First-principles data

H in an interstitial position in beta-V2O5 (P21/m, monoclinic) was studied in the study of a defect in HSE06 (on r2SCAN+rVV10's structures), where its deepest defect level from the nearest band edge (HSE06) equals 0.48 eV and its HSE06 donor ionisation energy of interstitial hydrogen (level below E_C) equals 0.48 eV.